{"compound": "reaction Ru(PhEt)(chd)* → Ru(cyclo[C(CHCH3)CHCHCHCHCH])(chd)* + H* on Ru(0001) precovered with 0.6 PhEt per nm²", "system": "1.59 nm² cell, PhEt: ethylbenzene, chd: 1,3-cyclohexadiene", "method": "harmonic transition-state theory on optB88-vdW//rev-vdW-DF2", "remark": "the same calculation in rev-vdW-DF2 missed its lab check on clean surfaces' barriers; any barrier to entering the layer is left out; may be too fast, as any rise to the separated fragments isn't counted", "log10(reaction probability per collision from the gas) at 300 °C, site blocking by the layer ignored": 0.0}
{"compound": "bond-breaking step MoO2Br2* → MoO2Br* + Br* on silicon-precovered molybdenum (110), 10.7 Si nm⁻²", "system": "1.12 nm² cell", "method": "harmonic transition-state theory on rev-vdW-DF2", "remark": "this method missed its lab check on clean surfaces' barriers; no saddle, as the path falls straight to the products; may be too fast, as any rise to the separated fragments isn't counted", "log10 of the probability of reaction per surface impingement from the gas at 300 °C": 0.0}